First-principles data

With DFT-PBEsol, we obtain for Hf3Pd in P63/mmc (at 5 GPa) an electronic density of states near the Fermi level (within about 0.2 eV) of 1.059 states/eV per atom.
With HSEsol, we obtain for ordered Sn₀.₅Ge₀.₅TiO₄ in No. 143 a calculated lowest direct band-gap energy E_dir of 5.413 eV.